Formula, Space group, Theory, Bulk modulus [GPa]
La4SeO3, #221, r2SCAN meta-GGA, 105
CaLiP, #189, DFT (PBEsol), 53
Ag2B, #58, PET-OMat-S (machine-learned potential), 99
Nb4CN3, Cmm2, DFT (PBEsol), 324
SnIn2GeAs2, #1, MACE-MPA-0 (machine-learned potential), 34
GeZrSnO6, #8, DFT (PBEsol), 149
In3Pd2Au, #123, PET-MAD-S 1.6 (machine-learned potential), 107
Al4GaNPAs3, Cm, PET-OMat-S (machine-learned potential), 77
Au3AgCu2, P4/mmm, DFT (PBEsol), 162
Zn6CoSr, #123, DFT (PBEsol), 69
MoAl2Ba3O9, #164, PET-MAD-S 1.6+D3(BJ) (machine-learned potential), 151
AlWN3, P21/m, PET-MAD-S 1.6 (machine-learned potential), 62